DFT results

Crystal & Symmetry & System & Theory & Remark & Energy of formation [eV/atom] \\
\hline
Pd3PtGe2Si2 & Pm & - & MACE-MPA-0 (machine-learned potential) & - & -0.52 \\
CsNbWO6 & Imma & - & PBEsol & - & -2.49 \\
Y3Lu2AlO9 & P31m & - & PBE & - & -3.37 \\
W2TeSSe2 & Pm & - & rev-vdW-DF2 & - & -0.50 \\
BiSbTe3 & C2/m & two-dimensional crystal, thickness 1 layer & PET-OMat-S (machine-learned potential) & doubtful: it includes the strain energy of another functional's geometry & -0.17 \\
Al4PAs3 & Amm2 & - & LDA & - & -0.53 \\
In2PAs & R3m & - & PBE & - & -0.23 \\
WMoN2 & P3m1 & - & LDA & - & -0.71 \\
NiTiO2Br2 & Pmm2 & two-dimensional crystal, thickness 1 layer & rev-vdW-DF2 & - & -1.71 \\
Hg2SSe & P3m1 & - & PBEsol & - & -0.18 \\
Ag2ReTcO8 & I-4 & - & PBE & doubtful & -1.21 \\
α-MoO3 & Pnma & sheet, 1 layer & vdW-DF-C09 & - & -2.01 \\
LaYNb2O8 & P2 & - & MACE-MPA-0 (machine-learned potential) & - & -3.26 \\
TiMoN2 & P-3m1 & - & MACE-MPA-0 (machine-learned potential) & - & -0.97 \\
Cs4GaB3Se12 & P1 & - & SevenNet-0 (machine-learned potential) & - & -0.65 \\
Ti2Ta2NbVC6 & Amm2 & - & PBEsol & - & -0.73 \\